{"formula": "NaV2F5", "sg": "I4mm", "xc": "r2SCAN+U", "crystal density [g/cm³]": 3.17}
{"formula": "Rb2NaYCl6", "sg": "Fm-3m", "xc": "r2SCAN+rVV10", "volume per atom [Å³ per atom]": 29.3}